First-principles data

| formula | case | functional | remark | result |
|---|---|---|---|---|
| diamond (C) | substitutional Ag (AgC), charge -2, spin 1/2, about Cs symmetry, nucleus: C with 4 C at 1.52 to 1.55 Å, 2.31 Å from the atom with the most spin | r²SCAN on HSE06 geometries | in a test radical the isotropic part was over 25% off the all-electron value | isotropic ¹³C hyperfine coupling a 32.7 MHz; axial ¹³C hyperfine coupling b (A∥ = a + 2b) 3.12 MHz |
| 4H-SiC | Mg-C pair (MgSi–CSi), 4H polytype, charge 0, spin 1, on the hexagonal site of Si and the quasi-cubic site of Si, about C1 symmetry, nucleus: C with 3 Si at 1.82 to 1.83 Å and 1 Mg at 2.09 Å, 3.12 Å from the atom with the most spin | DD-PBE0 on HSE06 geometries | the ground state is unsure | isotropic ¹³C hyperfine coupling a 7.04 MHz; axial ¹³C hyperfine coupling b (A∥ = a + 2b) 8.23 MHz; net spin on the atom (in its Voronoi cell) 0.168 electrons |